formula	method	remark	result
F-43m InSb(110) on Fm-3m CeO2(110)	r2SCAN+rVV10	-	work of separation 0.42 J/m²; shortest distance across 2.04 Å; interface dipole 0.63 eV
P-3m1 Ta2C(0001) on I-4 BPO4(100)	r2SCAN+rVV10	this method failed a lab check: work of separation	work of separation 1.04 J/m²